BiSbTe3 (P2/m), substitutional Be impurity at the Bi site (BeBi), an ordered alloy by r2SCAN+rVV10 → d_min(Be–Te), q = -1 2.40 Å, displacement of Be from the lattice site in charge state -1 1.09 Å